DFT results

Task: estimate the r2SCAN result for V2As3 (No. 12).
Answer: ΔHf -0.33 eV/atom

Q: What does PBEsol give for LiNdMg4Pt3 (No. 38)?
A: The ΔHf is -0.67 eV/atom.

Q: What does r2SCAN give for Li3MgTaO5 (No. 2)?
A: The ΔHf is -2.74 eV/atom.

Q: What does r2SCAN+rVV10 give for PtAuAl3 (P3m1)?
A: The ΔHf is -0.71 eV/atom.

Q: What does r2SCAN+rVV10 give for Hg3MnS2F6 (P-3m1)?
A: The ΔHf is -1.68 eV/atom.

Q: What does r2SCAN give for Ge3N4 (No. 164)?
A: The ΔHf is -0.08 eV/atom.
Experiment gives Ge3N4 (phase not stated) a formation enthalpy of -67 kJ/mol (298 K).

Task: estimate the HSEsol result for Cs2TlLaI6 (No. 225).
Answer: ΔHf -1.47 eV/atom

Task: estimate the r2SCAN result for Pb5CuF12 (No. 12).
Answer: ΔHf -2.43 eV/atom

Task: estimate the r2SCAN+rVV10 result for Hf2Br3Cl3 (P-62m).
Answer: ΔHf -1.76 eV/atom

Q: What does r2SCAN give for CsCu3P2 (P63/mmc)?
A: The ΔHf is -0.11 eV/atom.

Q: What does r2SCAN+U give for Rb2MgCrF6 (No. 26)?
A: The ΔHf is -3.21 eV/atom.

Task: estimate the r2SCAN+rVV10 result for Cs2LiAsS4 (No. 70).
Answer: ΔHf -1.08 eV/atom

Task: estimate the r2SCAN result for Mo3Hg (No. 223).
Answer: ΔHf 0.38 eV/atom

Q: What does r2SCAN give for RbPt2B2 (Fddd)?
A: The ΔHf is -0.16 eV/atom.

Task: estimate the r2SCAN result for Hf3B5C (P-62m).
Answer: ΔHf -0.81 eV/atom

Q: What does r2SCAN+U give for Tl3NiO6 (No. 36)?
A: The ΔHf is -0.77 eV/atom.